Calculated properties

Formula & Symmetry & System & Method & Remark & top zone-centre optical mode [cm-1] \\
\hline
δ-Al$_3$Ni$_2$ & P$\bar{3}$m1, trigonal & sheared by +0.75% between the [0001] and [11$\bar{2}$0] axes & r2SCAN meta-GGA & without LO-TO splitting & 389 \\
ScRhTe & F-43m & - & DFT (PBEsol) & without LO-TO splitting & 226 \\
NiCoO$_2$ & R$\bar{3}$m, rhombohedral & (0001)-plane biaxial strain: +3.6%, cell clamped out of plane & DFT (PBEsol) & without LO-TO splitting & 673 \\
bromine(III) fluoride & Cmc2$_1$, orthorhombic & - & r2SCAN+D3(BJ) & without LO-TO splitting & 638 \\